DFT results

crystal	space group	case	functional	remark	net μ_spin per cell [μ_B]	highest spin moment of any atom [μ_B]
AuLa4LiO8	#65	neutral interstitial hydrogen atom (H_i), cell size N_atoms = 28	PBEsol	-	1	0.410
hexagonal chromium disilicide	-	neutral silicon vacancy defect (VSi), cell size N_atoms = 27	r2SCAN	-	4.001	1.025
Al2N3Sc	#164	oxygen-for-nitrogen substitution (ON) (next to 1 Al and 4 Sc), substituted fraction x = 1/18	PW91	doubtful: the moment doesn't fit the electron count, so bands are partly filled on this k-mesh	0.751	0.087
GeN8Si5	#166	neutral nitrogen vacancy defect (VN) (next to 4 Si), cell size N_atoms = 28	PBEsol	doubtful: the moment doesn't fit the electron count, so bands are partly filled on this k-mesh	0.618	0.107
Al4As5Ga	#8	neutral interstitial aluminum (Al_i), cell size N_atoms = 30	PBEsol	doubtful	0.162	0.008
B2GaInP2Sb2	#156	silicon-for-indium substitution (SiIn) (site 2 of 2), 25% Si-doped	PBE	doubtful	0.033	0.004
CuLiO4P	#2	nitrogen-for-oxygen substitution (NO) (site 3 of 8), substituted fraction x = 1/16	PBE	doubtful: the moment doesn't fit the electron count, so bands are partly filled on this k-mesh	3.703	0.565
Ga2NP	#156	neutral nitrogen vacancy defect (VN) (site 1 of 3), cell size N_atoms = 36	PBEsol	doubtful	0.249	0.026
As2GaLiNa2	#64	silicon-for-arsenic substitution (SiAs) (site 1 of 2), substituted fraction x = 1/8	RPBE	doubtful: the moment doesn't fit the electron count, so bands are partly filled on this k-mesh	0.725	0.104
K2NbO6Ta	#225	neutral niobium vacancy defect (VNb), cell size N_atoms = 40	rSCAN	-	5	0.530
GaAl3N4	P-43m	C substituting for N, 12.5% C	PBEsol	-	0.991	0.297
Ga4ScAlN6	Cm	C substituting for N (site 2 of 6), 1 in 18	r2SCAN+D3(BJ)	-	1	0.453